| Compound | Symmetry | System | Functional | Calculated E_gap [eV] | observed |
|---|---|---|---|---|---|
| alpha′-CoFe | - | -2% isotropic strain within the (111) plane | DFT-PBEsol | 0.00 | unstrained CoFe (phase not stated): band gap 0 eV (metallic, no gap) |
| ordered Cu2ZnSnSe3.5S0.5 | P1, #1 | - | hybrid DFT (HSE06) | 0.76 | - |
| cuprite (cuprous oxide) | - | -1.5% isotropic strain within the (111) plane | DFT (r2SCAN) | 0.73 | unstrained Cu2O (cuprite, Pn-3m): band gap 2.2 eV |
| Ba2SeH2 | P-3m1, #164 | P = 2 GPa | hybrid DFT (HSE06) | 2.89 | - |
| Ti2Al5 | C2/m, #12 | - | hybrid DFT (HSE06) | 0.00 | - |
| Rb2MnI4 | I4/mmm, #139 | -2.25% isotropic strain within the (001) plane | M06-SX | 3.92 | - |
| Ni2CuIn | Pmmm, #47 | - | hybrid DFT (HSE06) | 0.00 | - |
| InBPSb | Pmm2, #25 | - | hybrid DFT (HSE06) | 0.00 | - |
| Sc3CoAl3Ge2 | P-62m, #189 | +0.5% isotropic strain within the (10-10) plane | DFT (r2SCAN) | 0.00 | - |
| In2O3 | Pbcn | +4.5% biaxial strain in the (001) plane, other dimensions held | MS-PBEl | 0.67 | In2O3 (Ia-3): optical gap 3.75 eV (direct, undoped) |
| Cs4Br2IClF4 | Amm2, #38 | - | DD-PBE0 | 5.47 | - |
| La2ZrScGe2 | Immm, #71 | - | hybrid DFT (HSE06) | 0.00 | - |
| ZnTa2Se6 | P4_2/mnm, #136 | - | DFT (r2SCAN) | 0.00 | - |
| SrMg2TeO6 | R-3, #148 | P = 5 GPa | QSGW | 7.31 | - |
| ordered Hg0.25Zn0.75Se0.25Te0.75 | R3m, #160 | keeping the HgZn3STe3 lattice | evGW0@r²SCAN | 0.87 | - |
| Ba2SrAl2AsP3 | Cm, #8 | - | hybrid DFT (HSE06) | 0.84 | - |